According to ωB97X-D3(BJ), gaseous [(Cu(iPr-amd))2]⁺ (doublet, cation of: (N,N'-diisopropylacetamidinato)copper dimer) has a Cu–Cu interatomic distance of 2.326 Å and a shortest copper–nitrogen distance of 1.867 Å.